Compound; Symmetry; Method; Remark; Alloy formation enthalpy from the C2/m parent compounds RbTaO3 and KTaO3 [meV per atom]
ordered K0.75Rb0.25TaO3; C2, monoclinic; LDA; doubtful: it includes the strain energy of another functional's geometry; -0.211